First-principles data

- gas-phase dissociative electron attachment e⁻ + SiHMe3 → SiHMe2⁻ + CH3: B2GP-PLYP-D3(BJ)//ωB97X-D3(BJ) (remark: not checked against measurements) thermochemical threshold Eth(0 K) 2.96 eV
- gas-phase dissociative electron attachment e⁻ + V(OiPr) → V + OiPr⁻: CCSD(T)//ωB97X-D3(BJ) (remark: not checked against measurements; a ground state's spin is unsure) thermochemical threshold Eth(0 K) 2.17 eV
- gas-phase dissociative ionization e⁻ + GeMe2(OMe)2 → GeMe(OMe)2⁺ + CH3 + 2 e⁻: ωB97M-V//ωB97X-D3(BJ) (remark: not checked against measurements) thermochemical threshold Eth(0 K) 10.03 eV
- the gas-phase dissociative electron attachment e⁻ + CCl3O → COCl2 + Cl⁻, parent molecule: trichloromethoxy radical: PBE0-D3(BJ)//ωB97X-D3(BJ) (remark: not checked against measurements) thermochemical threshold Eth(0 K) -4.03 eV
- gas-phase electron-impact dissociative ionization e + PtBr(CO)2 → Pt(CO)2⁺ + Br + 2e: B2GP-PLYP-D3(BJ)//ωB97X-D3(BJ) (remark: not checked against measurements) thermochemical threshold Eth(0 K) 10.68 eV
- the gas-phase dissociative ionization e⁻ + CpH → Cp⁺ + H + 2 e⁻, parent molecule: cyclopentadiene: ωB97M-V//ωB97X-D3(BJ) thermochemical threshold Eth(0 K) 11.75 eV
- the gas-phase dissociative ionization e⁻ + C6F14 → CF3CFCF2CF2CF2CF3⁺ (rearranged) + F + 2 e⁻, parent molecule: perfluorohexane: ωB97M-V//ωB97X-D3(BJ) thermochemical threshold Eth(0 K) 14.22 eV
- gas-phase dissociative electron attachment e⁻ + MgCpBr → MgCp + Br⁻: ωB97M-V//ωB97X-D3(BJ) (remark: not checked against measurements) thermochemical threshold Eth(0 K) 1.07 eV
- gas-phase dissociative ionization e⁻ + Ti(C5Me5)(OMe)3 → Ti(OMe)3 + C5Me5⁺ + 2 e⁻: PBE0-D3(BJ)//ωB97X-D3(BJ) (remark: not checked against measurements) thermochemical threshold Eth(0 K) 9.52 eV
- loss of I⁻ from NI3 on gas-phase electron attachment to leave neutral NI2: r2SCAN-D4//ωB97X-D3(BJ) (remark: not checked against measurements) thermochemical threshold Eth(0 K) -2.27 eV
- dipolar dissociation (DD) channel e⁻ + GeCl2(OH2) → Cl⁻ + [GeCl(OH2)]⁺ + e⁻ (gas phase): ωB97M-V//ωB97X-D3(BJ) (remark: not checked against measurements) thermochemical threshold Eth(0 K) 6.98 eV
- gas-phase DEA reaction ZrOBr + e⁻ → ZrO⁻ + Br: ωB97M-V//ωB97X-D3(BJ) (remark: not checked against measurements) thermochemical threshold Eth(0 K) 2.97 eV
- loss of H⁻ from Si2H4 on gas-phase electron attachment to leave neutral Si2H3, parent molecule: disilene: CCSD(T)//ωB97X-D3(BJ) (remark: not checked against measurements) thermochemical threshold Eth(0 K) 2.72 eV
- gas-phase dissociative electron attachment e⁻ + Fe(CO)4(CNMe) → Fe(CO)3(CNMe)⁻ + CO, CNMe: methyl isocyanide: B2GP-PLYP-D3(BJ)//ωB97X-D3(BJ) (remark: not checked against measurements; the double hybrid and the other functionals disagree; spin-contaminated) thermochemical threshold Eth(0 K) 2.19 eV
- gas-phase electron-impact dissociative ionization CrOCl3 + e⁻ → Cl⁺ + CrOCl2 + 2e⁻: CCSD(T)//ωB97X-D3(BJ) (remark: not checked against measurements; some of this molecule's thresholds have a large triples correction) thermochemical threshold Eth(0 K) 15.26 eV
- gas-phase electron-impact dissociative ionization e + RuO(OH)2 → RuO(OH)⁺ + OH + 2e: B2GP-PLYP-D3(BJ)//ωB97X-D3(BJ) (remark: not checked against measurements; a ground state's spin is unsure) thermochemical threshold Eth(0 K) 11.57 eV
- the gas-phase dissociative ionization e⁻ + Zn(OH)(dmap) → Zn(OH)⁺ + dmap + 2 e⁻, dmap: 1-dimethylamino-2-propoxo: B2GP-PLYP-D3(BJ)//ωB97X-D3(BJ) (remark: not checked against measurements) thermochemical threshold Eth(0 K) 13.04 eV
- the gas-phase dissociative electron attachment e⁻ + In(SiCl3)Cl2 → InCl2⁻ + SiCl3: r2SCAN-D4//ωB97X-D3(BJ) (remark: not checked against measurements) thermochemical threshold Eth(0 K) -0.92 eV
- gas-phase dissociative ionization e⁻ + In(C5Me5)Me → In(C5Me5)⁺ + CH3 + 2 e⁻: PBE0-D3(BJ)//ωB97X-D3(BJ) (remark: not checked against measurements) thermochemical threshold Eth(0 K) 7.05 eV
- gas-phase dissociative attachment (e + CuCl(PF3) → PF3⁻ + CuCl): r2SCAN-D4//ωB97X-D3(BJ) (remark: not checked against measurements) thermochemical threshold Eth(0 K) 2.15 eV
- dipolar dissociation (DD) channel e⁻ + InH2Cl → Cl⁻ + [InH2]⁺ + e⁻ (gas phase): ωB97M-V//ωB97X-D3(BJ) (remark: not checked against measurements) thermochemical threshold Eth(0 K) 7.29 eV
- the gas-phase dissociative ionization e⁻ + Zr(SH)3 → Zr(SH)2 + SH⁺ + 2 e⁻: B2GP-PLYP-D3(BJ)//ωB97X-D3(BJ) (remark: not checked against measurements; a ground state's spin is unsure) thermochemical threshold Eth(0 K) 14.34 eV
- gas-phase dissociative electron attachment e⁻ + HfH(iPr)3 → HfH(iPr)2 + iPr⁻: PBE0-D3(BJ)//ωB97X-D3(BJ) (remark: not checked against measurements) thermochemical threshold Eth(0 K) 3.49 eV
- gas-phase ion-pair formation e⁻ + GaMe2(NMe3) → GaMe2⁻ + NMe3⁺ + e⁻: PBE0-D3(BJ)//ωB97X-D3(BJ) (remark: not checked against measurements) thermochemical threshold Eth(0 K) 7.39 eV